Calculated properties

compound; symmetry; functional; a-axis length [angstrom]; b lattice parameter [angstrom]; c-axis length [angstrom]; theoretical density [g/cc]; average distance from each atom to its closest neighbor [angstrom]; shortest Ni nearest-neighbour distance [angstrom]
Al₅CoNi₃Ru; #38; PBE; 2.974; 4.075; 20.38; 6.332; 2.499; 2.493